Computed values

With r²SCAN+rVV10, we obtain for Cs1 Cu1 F4 [Cmc21] a mass per unit volume of 3.94 g/cm^3, an energy relative to competing phases of 90 meV atom⁻¹ and an E_coh of 3.54 eV per atom.
With r²SCAN+rVV10, we obtain for Bi12 Te17 [C2/m] a total magnetic moment per atom of 0.0 Bohr magnetons per atom.
With HSE06, we obtain for B2 Hg1 O6 Zr1 [R-3] a calculated band gap E_g of 4.1 eV.
With r2SCAN, we obtain for Al2 B8 In1 Sb1 Ti7 [P3m1] a surface energy weighted by Wulff facet area fractions of 0.39 J m⁻², a fraction of the Wulff shape covered by the predominant {hkl} family of 89 % and an elongation of the equilibrium crystal habit of 1.
Calculations on Li1 Rb1 Sn2 [I41/acd] with r²SCAN+rVV10 yield a mass per unit volume of 3.57 g/cm^3 and an E_coh of 2.64 eV per atom.
With r²SCAN+rVV10, we obtain for Cs2 O2 Zn1 [Ibam] a mass per unit volume of 5.54 g/cm^3, an energy relative to competing phases of 24 meV atom⁻¹ and an E_coh of 3.26 eV per atom.
Calculations on B2 Ta1 W1(001) surface [P21/m] with r2SCAN yield an E_surf of 3.4 J m⁻².
Calculations on Bi1 Ga1 Sn1 [I4mm] with r²SCAN+rVV10 yield a heat of formation of 0.2 eV per atom.
Calculations on Ge3 Y5 [P63/mcm] with r2SCAN yield a mass per unit volume of 5.46 g/cm^3, an energy relative to competing phases of -41 meV atom⁻¹, an E_coh of 4.96 eV per atom and a total density of states (TDOS) at E_F of 0.49 per eV per atom. Measurements on Ge3 Y5 (P63/mcm) find a density of 5.4 g/cm³ (hexagonal).
Calculations on Fe1 K1 O8 Si3 [P-1] with r²SCANh yield an atomic volume of 14 Å³ per atom.
With a hydrogen-like model (on r²SCAN's band mass), we obtain for a nitrogen-site vacancy (V_N) in Al4 In3 Mg1 N12 Sb1 Sn1 Zn2 [P1] (remark: a hydrogen-like estimate) a donor ionization energy of 0.03 eV.
With r2SCAN, we obtain for hydrogen in an interstitial position (H_i) in Ni23 Y6 [R3m] a H–host binding energy for a single guest atom of 0.51 eV, a relaxation volume of one H interstitial of 1.9 Å³ and a H-induced change in net cell magnetic moment (one atom added) of -0.52 μ_B.
With r2SCAN, we obtain for half-Heusler HfPtGe a mass per unit volume of 12.87 g/cm^3, an energy relative to competing phases of -245 meV atom⁻¹ and an E_coh of 6.41 eV per atom.
With r²SCAN+rVV10, we obtain for K1 La1 S2(10-14) surface [R-3m] an ionisation energy I at the semilocal level of 5.17 eV and a depth of the conduction band minimum below the vacuum level in semilocal DFT of 2.23 eV.
With r²SCAN+rVV10, we obtain for Sc2Ge2S5 [P-3m1] a heat of formation of -1.2 eV per atom.
Calculations on Cd14 Sn1 Te16(110) surface [Cm] with r²SCAN+rVV10 (remark: may be polar) yield an E_surf of 0.4 J m⁻².
With r2SCAN, we obtain for Co2Ni3Te [P63/m] a total magnetic moment per atom of 0.9 Bohr magnetons per atom.
Calculations on F1 H1 In1 N1 [Pca21] with HSE06+D3 yield a calculated band gap E_g of 2.3 eV.
Calculations on Co2 O4 Sr1(011) surface [Pnma] (spin polarization neglected) with r2SCAN yield an ionization energy of 3.5 eV.
Calculations on ScS2 [P-1] with HSE06 yield a calculated direct gap E_g^dir of 2.67 eV.
With HSE06, we obtain for I1 O32 Sr12 Ta7 [P1] an atomic volume of 16 Å³ per atom.
With r2SCAN, we obtain for B6 Ni13 Pt8 Si2 [Fm-3m] (remark: the magnetic order is undecided) a largest atom-resolved magnetic moment of 0.79 μ_B, a magnetisation μ_0M of 0.00 T, a spin polarization ratio at the Fermi energy (absolute value) of 0.00 % and a ferromagnetic stabilization energy relative to the lowest competing magnetic order of -2 meV per magnetic atom.
With PBEsol, we obtain for CeZr5C4N2 [P21/m] a shear modulus of elasticity of 152 GPa and a Young modulus of 372 GPa.
Calculations on Ag3Po2 [P-421m] with r2SCAN yield a heat of formation of 0.0 eV per atom.